Computed values

[HSE06] AgAuSn2 (space group P4/mmm): calculated VBM–CBM gap = 0.00 eV
[HSE06] L10 TaIr: DOS within ~0.2 eV of EF = 0.612 states/eV per atom, avg. Fermi velocity vF = 7.445 10⁵ m/s
[rVV10] SnGe4Se4Te (space group R3m): heat of formation = -0.27 eV per atom
[LDA (VWN)] ZrAg5O3 (space group P31m): DOS within ~0.2 eV of EF = 0.155 states/eV per atom
[GGA-PBEsol] La4ZnIn (space group P4/mmm): c33 = 34.75 GPa, c44 = 23.45 GPa, ħω_p (directional average) = 4.291 eV, intraband plasma energy for polarisation parallel to the basal plane = 4.773 eV, Drude plasma energy ħω_p along the c axis = 3.111 eV, orientation-averaged ρλ product = 11.08 10⁻¹⁶ Ω m²
[r²SCAN+D3(BJ)] W3MoS3Se5 (space group P3m1): calculated smallest direct gap = 0.958 eV
[GGA-PBEsol] Nb2NiRh3Al6 (space group I4mm): aggregate compressional wave velocity VP = 6.480 km/s, aggregate shear-wave velocity VS = 3.509 km/s, Debye temperature (elastic) = 483.6 K
[GGA-PBEsol] CaRuPtSi2 (space group I-4m2) (remark: without LO-TO splitting): maximum zone-center phonon frequency (no LO-TO splitting) = 440 cm^-1
[GGA-PBEsol] LiAlSiO4 (space group I-4): heat of formation = -2.84 eV per atom; vs experimental value: LiAlSiO4 (β-eucryptite): formation enthalpy -2060 kJ/mol, or -3.0494 eV/atom (single crystal, 298 K)
[B3LYP] WMo2S2Se4 (space group Cm): calculated VBM–CBM gap = 1.90 eV
[LAK] ordered Mo1.5W0.5N (space group Pmm2): DOS within ~0.4 eV of EF = 0.372 states/eV per atom
[AM05] W2IrCu (space group I4/mmm): DOS within ~0.2 eV of EF = 1.071 states/eV per atom, avg. Fermi velocity vF = 3.241 10⁵ m/s
[r²SCAN+rVV10] Sc3RhNi2 (space group P4/mmm): calculated VBM–CBM gap = 0.00 eV
[PET-OMat-S (machine-learned potential)] CaPtGeSi2 (space group I4mm), on the lattice of CaNiGeSi2: lowest Γ-point phonon frequency excluding acoustic modes (imaginary reported as negative) = 101.2 cm^-1
[GGA-PBEsol] ordered PdTe1.75Se0.25 (space group P3m1): DOS within ~0.4 eV of EF = 0.459 states/eV per atom, Hill shear modulus = 27.67 GPa, Hill Young's modulus EH = 73.30 GPa, Γ-point frequency of the computational cell's topmost phonon branch = 189.3 cm^-1, ΔH_mix relative to PdTe2 (P-3m1) and PdSe2 (P-3m1) = 4.586 meV/atom, νH = 0.325
[GGA-PBEsol] CaMg3Te4 (space group P-43m): total (electronic + ionic) dielectric constant = 7.7